Calculated properties

Compound	Space group	System	expt.	Method	Calculated E_g^dir [eV]
Nb2O5	C2/m	+3% uniaxial strain along [001]	unstrained Nb2O5 (orthorhombic, Pbam): band gap = 3.5 eV	HSE12s	4.428
InGaCdO4	R3m	-	-	GW (G0W0 from r2SCAN)	2.020